Calculated properties

| crystal | case | theory | remark | log10(k_d/s⁻¹) for desorption at 200 °C | log10(k_d/s⁻¹) for desorption at 300 °C | log10(k_d/s⁻¹) for desorption at 400 °C |
|---|---|---|---|---|---|---|
| Al(CH3)I2 adsorbed on Al/Cu-terminated θ-CuAl2(101) | - | detailed balance with unit sticking on r²SCAN+rVV10//rev-vdW-DF2 | the same calculation in rev-vdW-DF2 missed its lab check on binding energies; some starts fell apart, so it may be short-lived | -1.9 | 1.4 | 3.7 |
| Al(Me-amd)(CH3)2 adsorbed on Al/Cu-terminated η2-CuAl(001) (axes b < c < a) | Me-amd: N,N'-dimethylacetamidinate | detailed balance with unit sticking on r²SCAN+rVV10//rev-vdW-DF2 | the same calculation in rev-vdW-DF2 missed its lab check on binding energies | 0.7 | 4.3 | 6.8 |
| C2H4 adspecies on the Al termination of NiAl(100) | - | detailed balance with unit sticking on RPBE//rev-vdW-DF2 | the same calculation in rev-vdW-DF2 missed its lab check on binding energies | 3.6 | 5.8 | 7.3 |
| Al/Ru-terminated RuAl(110) with adsorbed AlH(CH3)F | - | detailed balance with unit sticking on rev-vdW-DF2 | this method missed its lab check on binding energies; some starts fell apart, so it may be short-lived | -11.5 | -6.6 | -3.1 |